First-principles data

We ran r²SCAN+rVV10 on the reaction La-O + HF → La-F + H-O of one molecule with one La-O bond in glassy La$_{2}$O$_{3}$ (at one 2.36 Å bond picked for a low transition state, with the attacked La bonded to 6 O, and the leaving O to 3 La at angles of 106° and 106° to the bond) (remark: this method missed its lab check on reaction energies; a learned potential made the glass; other bonds change too; the search is unsure in glasses with a metal; the molecule falls apart with no barrier; the attacked bond doesn't fully break) and found that its ΔE$_{r}$ with respect to the isolated gas molecule and the empty glass host (exothermic if < 0) is -2.62 eV.